First-principles data

Q: What does DFT (PBEsol) give for Cd substituting for In in InAu2Bi in Pmmn (1 in 8)?
A: The density of states within about 0.4 eV of the Fermi level is 0.379 states/eV per atom.

Task: estimate the HSEsol result for a Si-on-Al substitution in hexagonal Al2 Cu3 Ti1 in P6_3/mmc (substitution level 1/12).
Answer: density of states within about 0.4 eV of the Fermi level 0.356 states/eV per atom

Q: What does r2SCAN+D4 give for orthorhombic Au5 Cu3 in Cmmm?
A: The density of states within about 0.4 eV of the Fermi level is 0.282 states/eV per atom.

Q: What does HISS give for a neutral Bi-on-Ca antisite in Ca2GaBi4 in I4/mmm (28-atom cell)?
A: The density of states within about 0.4 eV of the Fermi level is 0.344 states/eV per atom.

Task: estimate the rMS-RPBEl result for VCo2Sn3 in Cmmm.
Answer: density of states within about 0.4 eV of the Fermi level 0.622 states/eV per atom, spin polarisation near the Fermi level -7.99 % and largest spin moment on one atom 1.907 μB

Q: What does BEEF-vdW give for Sn6Ge9Si in Cm?
A: The density of states within about 0.4 eV of the Fermi level is 0.124 states/eV per atom.

Task: estimate the DFT (r2SCAN) result for a neutral Si vacancy in orthorhombic Hf4 N2 Si1 in Cmcm (calculated in a cell of 42 atoms).
Answer: density of states within about 0.4 eV of the Fermi level 0.357 states/eV per atom

Q: What does HSE03 give for a neutral Ag-on-Cu antisite defect in orthorhombic Ag1 Cu1 In4 in Cccm (calculated in a cell of 36 atoms)?
A: The density of states within about 0.4 eV of the Fermi level is 0.318 states/eV per atom.

Q: What does hybrid DFT (HSE06) give for a Mn-on-Co substitution in tetragonal C2 Co2 Sr1 in I4/mmm (substitution level 1/10)?
A: The density of states within about 0.4 eV of the Fermi level is 0.194 states/eV per atom.

Q: What does DFT (PBEsol) give for a neutral interstitial N atom in tetragonal Ge1 Ti1 V1 in I4/mmm (calculated in a cell of 30 atoms)?
A: The density of states within about 0.4 eV of the Fermi level is 0.540 states/eV per atom.

Task: estimate the rev-vdW-DF2 result for P substituting for Te (next to 3 Hf) in Hf2TaSe4Te2 in P3m1 (1 in 8).
Answer: density of states within about 0.4 eV of the Fermi level 0.334 states/eV per atom

Q: What does vdW-DF3-opt2 give for Sc3PTe in P-1?
A: The density of states within about 0.4 eV of the Fermi level is 0.834 states/eV per atom.

Q: What does vdW-DF-C09 give for a neutral Cu-on-Al antisite defect (next to 6 Al, 3 Cu and 3 Ni) in trigonal Al3 Cu1 Ni1 in P3m1 (calculated in a cell of 30 atoms)?
A: The density of states within about 0.4 eV of the Fermi level is 0.219 states/eV per atom.

Q: What does DFT-LDA give for tetragonal Al3 Co1 Ru2 in P4/nmm?
A: The density of states within about 0.4 eV of the Fermi level is 0.689 states/eV per atom.

Q: What does OFR2 give for a neutral native vanadium interstitial in orthorhombic ordered Zr1.5Ti1.5V2Si3 in Amm2 (calculated in a cell of 32 atoms)?
A: The density of states within about 0.4 eV of the Fermi level is 0.612 states/eV per atom.

Q: What does sX-LDA give for hexagonal Mg3 Pt1 Si2 Y3 in P-62m?
A: The density of states within about 0.4 eV of the Fermi level is 0.361 states/eV per atom.

Task: estimate the DFT (r2SCAN) result for a Mo-on-Al substitution in B2 IrAl in Pm-3m (substitution level 1/16).
Answer: density of states within about 0.4 eV of the Fermi level 0.400 states/eV per atom, spin polarisation near the Fermi level 22.85 %, net spin moment of the cell 2.904 μB and largest spin moment on one atom 1.618 μB

Q: What does DFT (PBEsol) give for orthorhombic Co1 Ir2 W1 in Amm2?
A: The density of states within about 0.4 eV of the Fermi level is 0.675 states/eV per atom, the spin polarisation near the Fermi level is 2.14 % and the largest spin moment on one atom is 0.526 μB.

Task: estimate the rev-vdW-DF2 result for a neutral native C interstitial in tetragonal C1 Si11 in P-4m2 (calculated in a cell of 48 atoms).
Answer: density of states within about 0.4 eV of the Fermi level 0.127 states/eV per atom

Q: What does DFT (PBEsol) give for a Zr-on-La substitution in orthorhombic Au4 Ga3 La2 Zn1 in C222 (substitution level 1/6)?
A: The density of states within about 0.4 eV of the Fermi level is 0.553 states/eV per atom.

Q: What does r2SCAN+SOC give for a Ge-on-Al substitution (next to 8 Al and 4 Cu) in monoclinic Al7 Cu1 in Cm (substitution level 1/42)?
A: The density of states within about 0.4 eV of the Fermi level is 0.333 states/eV per atom.

Q: What does r2SCAN+D3(BJ) give for monoclinic Hf3 Se4 Ta1 Te4 in Cm?
A: The density of states within about 0.4 eV of the Fermi level is 0.322 states/eV per atom.

Q: What does DFT (PBEsol) give for cubic Co1 Rh1 Ta1 Zn1 in F-43m?
A: The density of states within about 0.4 eV of the Fermi level is 0.694 states/eV per atom, the spin polarisation near the Fermi level is 16.11 % and the largest spin moment on one atom is 0.531 μB.

Q: What does HSE12 give for a Ru-on-Rh substitution in tetragonal B1 Ni1 Rh2 Sc1 in P4/mmm (substitution level 1/12)?
A: The density of states within about 0.4 eV of the Fermi level is 0.214 states/eV per atom.

Q: What does hybrid DFT (HSE06) give for a Pb-on-In substitution in cubic Ca1 In1 La1 Zn1 in F-43m (substitution level 1/8)?
A: The density of states within about 0.4 eV of the Fermi level is 0.464 states/eV per atom.

Q: What does DFT (r2SCAN) give for a neutral Ga vacancy (site 2 of 2) in BaSrGa2Al2 in P4mm (24-atom cell)?
A: The density of states within about 0.4 eV of the Fermi level is 0.404 states/eV per atom.

Task: estimate the MGGAC result for tetragonal Si1 Zr2 in I4/mcm.
Answer: density of states within about 0.4 eV of the Fermi level 0.480 states/eV per atom

Task: estimate the DFT (r2SCAN) result for Fe5Pt3Ni2 in P4/mmm.
Answer: density of states within about 0.4 eV of the Fermi level 0.677 states/eV per atom, spin polarisation near the Fermi level -57.46 % and largest spin moment on one atom 3.259 μB

Task: estimate the DFT (PBEsol) result for Cu substituting for Al (site 5 of 7) in WAl4 in P1 (1 in 24).
Answer: density of states within about 0.4 eV of the Fermi level 0.348 states/eV per atom

Q: What does optPBE-vdW give for a Se-on-Sb substitution in orthorhombic ordered Ga0.5Al0.5Sb in C222 (substitution level 1/16) (remark: doubtful: the cells may differ in a second way, such as a distortion that only some of them made, so their differences needn't come from the stated change)?
A: The density of states within about 0.4 eV of the Fermi level is 0.383 states/eV per atom.

Q: What does r2SCAN+SOC give for a Sn-on-Al substitution (next to 5 Al, 4 Ni, 4 Ru and 1 Ti) in tetragonal Al2 Ni1 Ru2 Ti1 in P4mm (substitution level 1/8)?
A: The density of states within about 0.4 eV of the Fermi level is 0.372 states/eV per atom.

Q: What does DFT-LDA give for a S-on-Te substitution in monoclinic Sb3 Se2 Te2 in C2/m (8.33% S-doped)?
A: The density of states within about 0.4 eV of the Fermi level is 0.370 states/eV per atom.